Computed values

| Compound | System | Method | Remark | Transition level above valence band of Si (+1/0) [eV] | Transition level above valence band of Si (0/-1) [eV] |
|---|---|---|---|---|---|
| SiO2 on Si(001) (model 2) | Si dangling bond (backed by three Si, a model of the Pb1 centre) near the interface, 1.1 Å into the Si from interface 2 | DFT-r2SCAN | one site in one model; one charge is only metastable; the same calculation in HSE06 failed its lab check | -0.17 | 0.86 |